Simulation summary

| formula | space group | case | theory | remark | result | experimental value |
|---|---|---|---|---|---|---|
| Sr3GeN3 | R-3 | Sn substituting for Ge, 1 in 6 | GGA-PBEsol | - | substitution energy E_sub 0.83 eV | - |
| Sb₂Se₂Te | R3m | Be_Sb center (next to 3 Se and 3 Te), 25% Be doping | r2SCAN+rVV10 | - | unit-cell parameter a 4.014 Å; cell parameter along the c axis 29.82 Å; ⟨d⟩ from the doped site to its 6 NNs 3.115 Å; relative change in volume per atom -4.308 % | - |
| imiterite (Ag2HgS2) | P21/c | (010) surface, 3.9 Å film | r²SCAN | - | surface energy 0.54 J/m2 | - |
| Ag₂Se | Pnma | (010) surface plane, film thickness 9.6 Å | HSE | - | computed band-gap energy 1.57 eV | bulk Ag2Se (orthorhombic, P212121): band gap = 0.15 eV |
| YRhAl₄Ge₂ | R3̄m | (112̄0) surface plane, film thickness 6.1 Å | HSE | - | DOS near E_F (about ±0.2 eV) 0.298 states/eV per atom | - |
| ScWF₆ | Fm3̄m | Liᵢ⁰ center, 32-atom simulation cell | r²SCAN | - | max. displacement of host atoms 0.131 Å | - |
| Al₃GaN₃P | Pm | - | GGA-PBEsol | - | mean atomic volume 12.7 Å³/atom | - |
| MnTe₂ | P3̄m1 | two-dimensional structure, 2-layer | HSE | - | net magnetization 1.03 Bohr magnetons per atom | - |
| SrCa₂Au₃ | P4/mmm | - | HISS | - | DOS near E_F (about ±0.2 eV) 0.599 states/eV per atom | - |
| ScGaO₃ | P6₃cm | - | GGA-PBEsol | - | formation enthalpy -2.82 eV per atom | - |
| Sc₃Hf₅N₈ | R3̄m | Sc_Hf⁰ center (site 2 of 3), 32-atom simulation cell | r2SCAN+SOC | - | DOS near E_F (about ±0.4 eV) 0.235 states/eV per atom | - |
| BaMg2Sn2 | P4/nmm | (100) surface, 9.7 Å film | r²SCAN | - | surface energy 0.71 J/m2 | - |
| Nb₄MoSSe₉ | R3m | - | rVV10 | - | formation enthalpy -0.79 eV per atom | - |
| MgZnBi | C2/m | sheet, 1 layer | HSE06+D3(BJ) | doubtful: it includes the strain energy of another functional's geometry | formation enthalpy 0.15 eV per atom | - |
| IrAu₈ | I4/mmm | Cu_Au center (next to 11 Au and 1 Ir), 12.5% Cu doping | r2SCAN-L | - | DOS near E_F (about ±0.4 eV) 0.531 states/eV per atom | - |
| CdSiN₂ | I4̄2d | (110) surface plane, film thickness 10.1 Å | HSE | - | surface energy 1.91 J/m2 | - |